| formula | case | functional | remark | result |
|---|---|---|---|---|
| gaseous OsF4 | name: osmium tetrafluoride | ωB97X-D3(BJ) | a ground state's spin is unsure | Hirshfeld charge of the osmium atom 0.85 e; Hirshfeld charge per F atom -0.21 e; Hirshfeld atomic spin population of osmium 3.21; Hirshfeld ρs per F atom 0.20 |
| gaseous OsH | name: osmium monohydride | ωB97X-D3(BJ) | - | Hirshfeld charge of the osmium atom 0.06 e; Hirshfeld charge of the hydrogen atom -0.06 e; Hirshfeld atomic spin population of osmium 3.00; Hirshfeld atomic spin population of hydrogen 0.01 |
| gaseous OsO2 | name: osmium dioxide | ωB97X-D3(BJ) | - | Hirshfeld charge of the osmium atom 0.54 e; Hirshfeld charge per O atom -0.27 e; Hirshfeld atomic spin population of osmium 1.72; Hirshfeld ρs per O atom 0.14 |
| gaseous OsO2Cl2⁻ | doublet, anion of: dichlorodioxoosmium | ωB97X-D3(BJ) | - | Hirshfeld charge of the osmium atom 0.40 e; Hirshfeld charge per O atom -0.39 e; Hirshfeld charge per Cl atom -0.31 e; Hirshfeld atomic spin population of osmium 0.52; Hirshfeld ρs per O atom 0.23; Hirshfeld ρs per Cl atom 0.00 |